* ordered W$_{0.75}$Mo$_{0.25}$ in #65, (010) surface plane, thickness t = 4.5 Å: WC work function 4.8 eV
* La1 Ru2 Si2 in #139, (100) surface plane, thickness t = 6.3 Å: PBEsol work function 4.1 eV